DFT results

crystal & symmetry & case & method & remark & result \\
\hline
A-La$_{2}$O$_{3}$ & - & defect pair of an aluminum atom occupying a lanthanum lattice site and interstitial hydrogen (Al$_{La}$–H$_{i}$), charge -1, Cs symmetry, local vibrational mode: the highest of 7 & PBEsol at r2SCAN's lattice & - & harmonic wavenumber for a supercell of 70 lattice sites with single-k-point sampling 1012 cm^-1 \\
Cu(Me-amd) adsorbed on Al-terminated θ-CuAl2(001) precovered with 2.2 Me-amd per nm² & - & 1.83 nm² cell, Me-amd: N,N'-dimethylacetamidinate & RPBE//rev-vdW-DF2 & the same calculation in rev-vdW-DF2 missed its lab check on clean surfaces; the surface itself rearranges; it may split as it lands; an adsorbed state may be short-lived; the layer has a lower arrangement that the search missed; the clean surface's cell may differ in width & change in adsorption energy relative to the clean surface (positive = weaker binding) 1.42 eV \\
MoO2Cl2 adsorbed on Si-terminated tetragonal MoSi2(112) precovered with 4.8 Cl per nm² & - & 1.24 nm² cell & rev-vdW-DF2 & the surface itself rearranges; the layer rearranges into a higher form than its reference, and a lower one may exist & d$_{min}$(Mo_ads-Mo_surf) 3.12 Å \\
Ti$_{3}$SiC$_{2}$ & P6$_{3}$/mmc & migration of the manganese interstitial & r2SCAN & not checked against measurements & migration energy in the (001) plane 0.57 eV; E$_{m}$ (3D), upper bound 6.15 eV; solution energy at the highest saddle point, relative to bulk Mn 1.94 eV \\